compound	symmetry	theory	mean atomic volume [Å³ per atom]
trigonal Y₂Cr₁₂Sb₇	P3	DFT-PBE	19.1